Task: estimate the r2SCAN meta-GGA result for Ru on the Si site at the (113) twin boundary in C54 TiSi2 (substituting for Si 1.8 Å from the boundary plane, one solute atom per 0.72 nm², with a the shortest axis and c the longest) (remark: not checked against measurements).
Answer: segregation energy from a substitutional site in bulk TiSi2 (negative if bound) -1.09 eV